Computed values

The (100) surface of BaPdGe3 (space group I4mm) (4.5 Å film) was studied in DFT (r2SCAN), where its mean distance to the nearest neighbour equals 2.699 Å, its distance between the film's outermost nuclei equals 2.802 Å and its shortest distance between two atoms equals 2.471 Å.
Within r2SCAN-L, PtNi3Si4 (space group P21/m, no. 11) (remark: doubtful: it includes the strain energy of another functional's geometry) is found to have a formation energy of -0.4 eV/atom.
Within DFT (r2SCAN), the (010) surface of CdHg3ZnSe5 (space group Imm2) (8.5 Å film) is found to have an ionization potential of 5.6 eV.
Within hybrid DFT (HSE06), the Cu_Rh^0 defect (11-fold site) in CuRh2Sn2 (space group Pmma, no. 51) (30-atom host supercell, chemical potentials taken from the elemental phases) (remark: doubtful: it includes the strain energy of another functional's geometry) is found to have a formation energy of 1.1 eV.